| Formula | Space group | Case | Method | Remark | HSE06 migration barrier of interstitial Cu along the lowest-energy path [eV] |
|---|---|---|---|---|---|
| MgZrO$_{3}$ | R3c | ion: Cu, by: interstitial, directions: 1 | a search for hops corrected in HSE06 (with a learned potential, which alone relaxed some or all structures) | - | 1.46 |
| ZrSi$_{2}$O$_{6}$ | C2/c | - | HSE06 (on a learned potential's structures, which DFT didn't relax again where its forces were small, with any size correction from that potential's own relaxations, and in HSE06's lattice) | - | 0.4 |
| cubic pyrochlore Ca$_{2}$Ta$_{2}$O$_{7}$ | - | - | HSE06 (on a learned potential's structures, which DFT didn't relax again where its forces were small, with any size correction from that potential's own relaxations, and in HSE06's lattice) | - | 1.973 |
| Ce$_{3}$GeO$_{8}$ | I-42m | ion: Cu, by: interstitial, directions: 1 | a search for hops corrected in HSE06 (with a learned potential, which alone relaxed some or all structures) | here with no correction for the supercell's size | 0.651 |